Calculated properties

crystal	symmetry	system	theory	remark	result
zinc-blende indium monophosphide	-	Na incorporated on the In sublattice (NaIn), charge -1, spin 1/2, about C3v symmetry, nucleus: P with 3 In at 2.55 to 2.56 Å and 1 Na at 2.79 Å, with the most spin	r²SCAN on HSE06 geometries	-	net spin on the atom (in its Voronoi cell) 0.578 electrons
amorphous Ga-Zn oxide (Ga:Zn = 1:5)	-	O atom (neighbours Ga at 1.94 Å (which has 3 O), Zn at 1.99 Å (4 O), Zn at 2.04 Å (4 O), Zn at 2.05 Å (4 O); 3.47 Å from the defect) at an O vacancy holding one H (charge -1; as H on metal; the missing O was bonded to 1 Ga and 3 Zn; nearest metals Ga at 1.6 Å, Zn at 1.7 Å, Zn at 2.1 Å, Zn at 2.2 Å and Zn at 3.0 Å)	LAK on r²SCAN geometries	such values missed their lab check; a learned potential made the glass; it may ionize in a larger cell; metals trap two of the electrons, and in HSE06 such forms are almost never as stable as charge +1	quadrupole coupling C_Q of ¹⁷O 1.70 MHz; field-gradient asymmetry η 0.19
near-interfacial O atom occupying one C site in a stack of SiO2 on the polar planes of 4H-SiC	-	3.6 Å into the 4H-SiC from interface 2, the C face, (000-1), of 4H-SiC against SiO2, at a site bonded to 4 Si	DFT (r2SCAN)	one site in one model; the same calculation in HSE06 missed its lab check	effective correlation energy U (charge +1) -0.21 eV
monoclinic HfO2	P21/c	C on O's site next to Sn on Hf's site, on the O site with 4 Hf neighbours at a mean 2.20 Å, net spin 1 μB at charge -1 and 0 μB at charge -2	DFT (r2SCAN)	one charge is never the lowest (negative U); the host also self-traps holes; such energies were too low in their lab check	vertical emission energy if radiative (hole capture at charge -2) 1.40 eV; vertical photoionization energy (hole release from charge -1) 3.25 eV